Simulation summary

compound, space group, case, theory, result, measured
CdHg2Zn2S5, Imm2, -, Stillinger-Weber (force field), Hill-averaged shear modulus GH 27.95 GPa; Hill Young's modulus EH 74.33 GPa; isotropic Poisson ratio (VRH) 0.330; vL (polycrystal) 4.340 km s⁻¹; aggregate shear-wave velocity VS 2.187 km s⁻¹; Debye temperature derived from elastic moduli 257.2 K, -
BaPdAgIn2, I4mm, -, SevenNet-0 (machine-learned potential), Hill-averaged shear modulus GH 11.56 GPa; Hill Young's modulus EH 32.20 GPa; C11 65.90 GPa; C12 35.34 GPa; C13 46.93 GPa; C33 62.41 GPa, -
K2NiO2, I4/mmm, -, DFT-PBEsol, Hill-averaged shear modulus GH 16.01 GPa; Hill Young's modulus EH 41.17 GPa; C11 44.64 GPa; C12 21.38 GPa; C13 20.15 GPa; C33 85.90 GPa, -
Ba2InNbO6, P4/mmm, -, PET-OMat-S (machine-learned potential), Hill-averaged shear modulus GH 74.93 GPa; Hill Young's modulus EH 188.5 GPa; C11 256.6 GPa; C12 83.82 GPa; C13 76.41 GPa; C33 193.8 GPa, -
CuGaBTe4, I-4, -, PET-OMAD-S (machine-learned potential), Hill-averaged shear modulus GH 18.13 GPa; Hill Young's modulus EH 47.69 GPa; C11 70.06 GPa; C12 45.39 GPa; C13 31.51 GPa; C33 47.07 GPa, -
CoNi3Si2, P-3m1, -, PET-OMat-S (machine-learned potential), Hill-averaged shear modulus GH 63.51 GPa; Hill Young's modulus EH 173.2 GPa; C11 344.4 GPa; C12 223.3 GPa; C13 111.1 GPa; C33 340.8 GPa, -
Pb2CGe, P3m1, -, DFT-PBE, Hill-averaged shear modulus GH 19.52 GPa; Hill Young's modulus EH 51.56 GPa; C11 71.87 GPa; C12 37.06 GPa; C13 31.20 GPa; C33 90.01 GPa, -
SrPbTi2O6, I4mm, -, SevenNet-0 (machine-learned potential), Hill-averaged shear modulus GH 41.24 GPa; Hill Young's modulus EH 102.4 GPa; C11 255.9 GPa; C12 69.73 GPa; C13 64.05 GPa; C33 37.10 GPa, -
Nb4WCN4, R3m, -, PET-OMat-S (machine-learned potential), Hill-averaged shear modulus GH 96.65 GPa; Hill Young's modulus EH 261.2 GPa; C11 410.8 GPa; C12 231.4 GPa; C13 241.2 GPa; C33 388.2 GPa, -
In2GaAs3, I-4m2, constrained to the In2GaP3 lattice, DFT-PBE, Hill-averaged shear modulus GH 29.03 GPa; Hill Young's modulus EH 78.47 GPa; C11 134.8 GPa; C12 52.56 GPa; C13 75.96 GPa, -
V2NbCN2, Pm, -, PET-MAD-S 1.6 (machine-learned potential), Hill-averaged shear modulus GH 151.1 GPa; Hill Young's modulus EH 380.3 GPa; isotropic Poisson ratio (VRH) 0.259; vL (polycrystal) 8.602 km s⁻¹; aggregate shear-wave velocity VS 4.909 km s⁻¹; Debye temperature derived from elastic moduli 745.0 K, -
B2 ScAg, Pm-3m, -, MACE-MPA-0 (machine-learned potential), Hill-averaged shear modulus GH 33.80 GPa; Hill Young's modulus EH 87.63 GPa; C11 100.1 GPa; C12 57.46 GPa; C44 46.05 GPa; isotropic Poisson ratio (VRH) 0.296, -
Co4OsN4, P-43m, -, PET-OMat-S (machine-learned potential), Hill-averaged shear modulus GH 75.49 GPa; Hill Young's modulus EH 205.4 GPa; C11 421.6 GPa; C12 158.0 GPa; C44 51.04 GPa, -
Al2TeSe, Cm, -, PET-OMat-S+D3(BJ) (machine-learned potential), Hill-averaged shear modulus GH 16.03 GPa; Hill Young's modulus EH 39.84 GPa, -
ZrSe2, P-3m1, -, MACE-MPA-0+D3(BJ) (machine-learned potential), Hill-averaged shear modulus GH 23.36 GPa; Hill Young's modulus EH 55.70 GPa; C11 107.7 GPa; C12 13.81 GPa; C13 4.63 GPa; C33 40.98 GPa, -
CdTe, Fm-3m, constrained to the SnTe lattice, PET-OMAD-S (machine-learned potential), Hill-averaged shear modulus GH 15.10 GPa; Hill Young's modulus EH 38.95 GPa; C11 53.88 GPa; C12 19.36 GPa; C44 13.81 GPa; isotropic Poisson ratio (VRH) 0.290, "unstrained CdTe (F-43m): shear modulus = 14.2 GPa, Poisson's ratio = 0.4; unstrained CdTe (zincblende, F-43m): Young's modulus = 37 GPa"
Pb3HfTi2O9, Pm, -, MACE-MPA-0 (machine-learned potential), Hill-averaged shear modulus GH 28.56 GPa; Hill Young's modulus EH 73.76 GPa; isotropic Poisson ratio (VRH) 0.291; vL (polycrystal) 3.481 km s⁻¹; aggregate shear-wave velocity VS 1.889 km s⁻¹; Debye temperature derived from elastic moduli 258.0 K, -
Ca3GeP, Pm-3m, -, SevenNet-0 (machine-learned potential), Hill-averaged shear modulus GH 22.66 GPa; Hill Young's modulus EH 57.38 GPa; C11 95.15 GPa; C12 13.75 GPa; C44 14.98 GPa; isotropic Poisson ratio (VRH) 0.266, -
TlCl, Pm-3m, -, PET-MAD-S 1.6 (machine-learned potential), Hill-averaged shear modulus GH 10.81 GPa; Hill Young's modulus EH 28.42 GPa; C11 45.64 GPa; C12 15.58 GPa; C44 8.64 GPa; isotropic Poisson ratio (VRH) 0.315, "shear modulus = 9.24 GPa (CsCl type, 300 K, Hill average from single-crystal constants, ultrasonic pulse), Young's modulus = 25 GPa, C11 = 40.1 GPa (single crystal), C12 = 15.3 GPa (single crystal), C44 = 7.6 GPa (single crystal), Poisson's ratio = 0.33"
Al2SbP, R3m, -, DFT-PBEsol, Hill-averaged shear modulus GH 35.26 GPa; Hill Young's modulus EH 89.71 GPa; C11 117.6 GPa; C12 40.57 GPa; C13 35.56 GPa, -
Sb, Pm-3m, at 0.5 gigapascals, PET-MAD-S 1.6 (machine-learned potential), Hill-averaged shear modulus GH 26.40 GPa; Hill Young's modulus EH 68.30 GPa; C11 133.5 GPa; C12 16.01 GPa; C44 14.41 GPa, "Sb (R-3m) at ambient pressure: Young's modulus = 78 GPa (293 K); Sb (trigonal, R-3m) at ambient pressure: shear modulus = 20 GPa"
Ru5Ni, P-6m2, -, MACE-MPA-0 (machine-learned potential), Hill-averaged shear modulus GH 173.0 GPa; Hill Young's modulus EH 436.2 GPa; C11 588.0 GPa; C12 187.8 GPa; C13 169.1 GPa; C33 514.3 GPa, -
HfNb3N4, C2/c, -, PET-OMat-S (machine-learned potential), Hill-averaged shear modulus GH 161.6 GPa; Hill Young's modulus EH 411.8 GPa; largest normal-mode wavenumber at the simulation cell's Brillouin-zone center 642.9 cm-1; relative energy vs. Imm2 ordering -6.540 meV atom⁻¹; isotropic Poisson ratio (VRH) 0.274; vL (polycrystal) 7.356 km s⁻¹, -
Hf6TaSi7, C2/m, -, PET-OMat-S (machine-learned potential), Hill-averaged shear modulus GH 39.90 GPa; Hill Young's modulus EH 107.7 GPa, -